Calculations on the (100) surface of PbIn<sub>2</sub>S<sub>4</sub> (lead indium sulfide) (Pnma) (S-terminated, with In beneath, from the bulk band edges) with HSE06 yield an electron affinity of 4.8 eV.
Calculations on the (001) surface of Bi<sub>3</sub>TaO<sub>7</sub> (bismuth tantalum oxide) (C222<sub>1</sub>) (O-terminated, with O and BiTa beneath, from the bulk band edges) with HSE06 yield an electron affinity of 2.9 eV.
With r²SCAN, we obtain for the (410) surface of AlVMoO<sub>7</sub> (aluminum vanadium molybdenum oxide) (Pnma) (O-terminated, with O and 2 O beneath, from the bulk band edges) an electron affinity of 5.6 eV.
With r²SCAN, we obtain for the (110) surface of potassium hypophosphite (KH<sub>2</sub>PO<sub>2</sub>) (C2/c) (H-terminated, with HPO beneath, from the bulk band edges) an electron affinity of 0.7 eV.
Calculations on a (001)-oriented C<sub>10</sub>H<sub>4</sub>O<sub>4</sub>Pb surface (P-1) (terminated by Pb (out of PbO), with O (out of HO), H (out of HO), O (out of PbO) and C beneath, from the bulk band edges) with HSE06 yield an electron affinity of 2.1 eV.
Calculations on a (011)-oriented C<sub>5</sub>H<sub>6</sub>N<sub>3</sub>NaO<sub>7</sub> surface (P2<sub>1</sub>/m) (terminated by a half layer of H, with O, a half layer of H and Na beneath, from the bulk band edges) with HSE06 yield an electron affinity of 3.4 eV.
With HSE06, we obtain for a (102)-oriented ordered CuIn<sub>0.5</sub>Al<sub>0.5</sub>Se<sub>2</sub> surface (I-4) (Se-terminated, with Cu<sub>2</sub>InAlSe<sub>2</sub> beneath, from the bulk band edges) an electron affinity of 4.4 eV.
Calculations on a (102)-oriented Cu<sub>2</sub>BeSiS<sub>4</sub> surface (I-42m) (Cu<sub>2</sub>BeSiS<sub>4</sub>-terminated, with Cu<sub>2</sub>BeSiS<sub>4</sub> beneath, from the bulk band edges) with r²SCAN yield an electron affinity of 3.6 eV.
Calculations on a (010)-oriented ordered In<sub>0.25</sub>Al<sub>0.75</sub>N surface (Cm) (InAl<sub>3</sub>N<sub>4</sub>-terminated, with InAl<sub>3</sub>N<sub>4</sub> beneath, from the bulk band edges) with r²SCAN yield an electron affinity of 2.8 eV.
With HSE06, we obtain for the (11-20) surface of UOF4 (R3m) (ending in F over UOF2, from the bulk band edges) an electron affinity of 6.8 eV.
With r²SCAN, we obtain for the (010) surface of strontium metaphosphate (SrP<sub>2</sub>O<sub>6</sub>) (P2<sub>1</sub>/c) (O-terminated, with PO, O, O and P beneath, from the bulk band edges) an electron affinity of 4.0 eV.
With r2SCAN+rVV10, we obtain for the (10-10) surface of rubidium magnesium chloride (RbMgCl<sub>3</sub>) (P6<sub>3</sub>/mmc) (terminated by 2 Cl, with RbMg<sub>2</sub>Cl beneath, from the bulk band edges) an electron affinity of 1.4 eV.
With r²SCAN, we obtain for a (101)-oriented ZnGa<sub>2</sub>SiAs<sub>4</sub> surface (I-42m) (terminated by a half layer of Zn, with As beneath, from the bulk band edges) an electron affinity of 3.6 eV.
With r²SCAN, we obtain for the (0001) surface of Sr14Al8Ge3 (R-3) (ending in half a plane of Sr over Al, from the bulk band edges) an electron affinity of 2.5 eV.
Calculations on a (10-10)-oriented stillwellite-type strontium borophosphate surface (terminated by O (out of SrPO), with O, SrP (out of SrPO) and O beneath, from the bulk band edges) with HSE06 yield an electron affinity of 0.8 eV.
Calculations on a (100)-oriented Pr<sub>2</sub>Ta<sub>2</sub>O<sub>7</sub>Cl<sub>2</sub> surface (C2/m) (terminated by Cl (out of OCl), with Pr, O (out of OCl) and O beneath, from the bulk band edges) with r²SCAN (remark: 4f levels left out) yield an electron affinity of 4.4 eV.
Calculations on a (1-11)-oriented Zr<sub>3</sub>(AsO<sub>4</sub>)<sub>4</sub>(O<sub>2</sub>)<sub>2</sub> surface (P-1) (O-terminated, with 2 O (out of 3 O), O (out of 3 O) and As beneath, from the bulk band edges) with r²SCAN yield an electron affinity of 6.8 eV.
With HSE06, we obtain for a (001)-oriented Ba<sub>2</sub>FeO<sub>3</sub>F surface (P4/nmm) (F-terminated, with Ba beneath, from the bulk band edges) an electron affinity of 0.6 eV.
Calculations on a (010)-oriented LiB<sub>13</sub>C<sub>2</sub> surface (Imma) (terminated by a half layer of LiB, with B beneath, from the bulk band edges) with r²SCAN yield an electron affinity of 2.3 eV.
With r²SCAN, we obtain for a (001)-oriented CaSiP<sub>2</sub> surface (P4<sub>1</sub>2<sub>1</sub>2) (terminated by 2 P, with Ca beneath, from the bulk band edges) an electron affinity of 4.0 eV.
With HSE06, we obtain for the (111) surface of zirconium oxysulfide (ZrOS) (P2<sub>1</sub>3) (terminated by 3 S, with 3 Zr beneath, from the bulk band edges) an electron affinity of 4.0 eV.
With r2SCAN+rVV10, we obtain for a (100)-oriented PNF<sub>2</sub> surface (Cmc2<sub>1</sub>) (F-terminated, with PN beneath, from the bulk band edges) an electron affinity of 1.3 eV.
Calculations on the (01-12) surface of V<sub>3</sub>MoO<sub>6</sub> (vanadium molybdenum oxide) (R3) (terminated by 2 O, with VMo beneath, from the bulk band edges) with r2SCAN+U yield an electron affinity of 3.4 eV.
With r2SCAN+U, we obtain for a (001)-oriented SrAg<sub>2</sub>MnV<sub>2</sub>O<sub>8</sub> surface (C2/c) (terminated by a half layer of SrO<sub>2</sub>, with V beneath, from the bulk band edges) an electron affinity of 2.7 eV.